Calculated properties

* AgAlGeSe4 (I-4): phonons at Γ and the response to a field (r2SCAN) static relative permittivity supplied to AMSET 9.4, polar phonon effective energy ħω_eff 27 meV
* In1 Mg2 Sn3 (1 3 1) surface (Cmmm, No. 65): r2SCAN meta-GGA WF 3.92 eV
* columbite-type magnesium metavanadate: phonons at Γ and the response to a field (r2SCAN) static relative permittivity supplied to AMSET 22.3, polar phonon effective energy ħω_eff 76 meV
* N2 Si1 Ti4 (Cmcm, No. 63): linear response in PBEsol total EPC strength 0.35
* Sr2Ti3O8 (C2/m): G0W0@r2SCAN, with spin-orbit coupling where it matters, at 300 K conduction-band density of states mass from G₀W₀ 5.92 m0
* α-V4As3: r2SCAN meta-GGA highest magnetic moment on any atom 1.49 μB, spontaneous magnetization 0.00 T, magnitude of the spin polarisation P at the Fermi energy 0.00 %
* Zr2Ag3 (P4/nmm), (105) surface: r2SCAN meta-GGA surface energy σ 1.56 J m-2
* Ba2 Ga1 Ni1 (R3m, No. 160): r2SCAN+rVV10 cell volume per atom 35.1 Å³/atom
* Cu2 Hg1 Se1 Sn1 Te3 (Cm, No. 8), temperature: 300: Boltzmann equation in the hybrid HSE06 (remark: k-mesh untested) average lattice thermal conductivity at 300 K from the Boltzmann transport equation (HSE06) 2.16 W/m·K, smallest principal value of the HSE06 BTE lattice thermal conductivity tensor at 300 K 1.90 W/m·K, ratio of κL along the most conductive direction to that along the least conductive at 300 K (Boltzmann transport, HSE06) 1.28
* Ca5In2Sb6 (Pbam): strained cells' stresses (r2SCAN+rVV10) longitudinal modulus CL as entered in AMSET 74 GPa
* Au1 Ir1 Th2 (R-3m, No. 166): Eliashberg theory (on r2SCAN's linear response, with PBEsol's spin-orbit correction) electron–phonon coupling constant times mean square phonon energy (r2SCAN, including any spin–orbit correction) 40 meV², Allen-Dynes logarithmic average frequency ωln (r2SCAN, any SOC correction included) 6.0 meV
* Ag5 Au4 Sn1 (0 2 -1) surface (P-1, No. 2): r2SCAN meta-GGA WF 4.68 eV
* RbRuF6 (R-3m), (11-20) surface: r2SCAN meta-GGA ionisation energy 8.51 eV
* Cu2Al2Te3Se (C2): HSE06 hybrid DFT E_f -0.58 eV per atom
* Ru3 Si7 (1 1 1) surface (Im-3m, No. 229): DFT (PBEsol) surface energy σ 1.51 J m-2
* tetragonal calcium titanate: HSE06 hybrid DFT computed band gap 3.85 eV [measured: CaTiO3 (Pnma): band gap 3.6 eV (approximate)]